DFT results

With LAK ΔSCF on r²SCAN geometries, we obtain for an O atom (neighbours Ga at 1.89 Å (which has 4 O), In at 2.05 Å (5 O), In at 2.22 Å (5 O); 1.94 Å from the defect) at an O vacancy holding one H (charge -1; as H on metal; the missing O was bonded to 2 In and 1 Ga; nearest metals Ga at 2.1 Å, Ga at 2.3 Å, In at 2.6 Å, In at 2.8 Å and In at 3.5 Å) in amorphous InGaZnO4 (a-InGaZnO4) (remark: not checked against measurements; a learned potential made the glass; it may ionize in a larger cell; metals trap two of the electrons, and in HSE06 such forms are almost never as stable as charge +1; without the cell's charged background, about 0.2 eV higher per unit of positive charge) a core-electron binding energy shift ΔCEBE of O 1s from the O mean in the defect-free film of -0.06 eV.